NiCoRu [P3m1]; DFT (PBEsol); density of states N(E) averaged over approximately E_F ± 0.2 eV 1.183 states/eV per atom; spin polarization near the Fermi level -35.80 %; largest single-site spin moment (m_max) 1.833 μ_B